Calculated properties

crystal; case; theory; remark; ΔG_RC relative to isolated reactants (T = 25 °C) [kJ/mol]; Gibbs free energy of the first transition state (In-O bond formation) relative to the separated reactants at 25 °C [kJ/mol]; Gibbs energy change at 25 °C from the separated reactants to the first intermediate (bond uncleaved, metal bearing a new group other than water) [kJ/mol]; ΔG‡ of TS2 (2 H transfers) measured from the separated reactants at 25 °C [kJ/mol]; Gibbs free energy of the second intermediate (bond intact, new non-water ligand on the metal) relative to the separated reactants at 25 °C [kJ/mol]; Gibbs free energy of TS3 (In-O bond cleavage) relative to the separated reactants at 25 °C [kJ/mol]
the aqueous cleavage of the In-O bond of In(OH)2(H2O)-OGa(OH)2(H2O) (a cluster model of an oxide of In, Ga, Zn or Sn, such as IGZO or ITO) by H3PO4; 3 further explicit waters, etchant at 1 mol/L, a path on which the metal first binds the new group; r²SCAN-D4/SMD//B3LYP-D4; "this method missed its lab check; includes the metal's uptake of water; the metal may hold too few waters; forms with a further bridge, which can be much lower, were left out"; -94.4; -59.6; -79.8; -82.8; -103.9; -61.1